[PBE0-D3(BJ)//ωB97X-D3(BJ)] the gas-phase dissociative electron attachment e⁻ + BCl2(NH3) → BCl(NH3)⁻ (as loosely held pieces) + Cl (remark: not checked against measurements): thermochemical onset at 0 K = 4.54 eV
[CCSD(T)//ωB97X-D3(BJ)] the gas-phase dissociative ionization e⁻ + PH(CF3) → PH + CF3⁺ + 2 e⁻ (remark: not checked against measurements): thermochemical onset at 0 K = 11.85 eV
[CCSD(T)//ωB97X-D3(BJ)] reaction SnH₂F(g) + e⁻ → SnHF⁺(g) + H⁻(g) + e⁻ (remark: not checked against measurements): thermochemical onset at 0 K = 10.20 eV
[CCSD(T)//ωB97X-D3(BJ)] the gas-phase dissociative ionization e⁻ + CH2FCH2 → CH2FCH⁺ (rearranged) + H + 2 e⁻, parent molecule: 2-fluoroethyl radical (remark: not checked against measurements): thermochemical onset at 0 K = 11.65 eV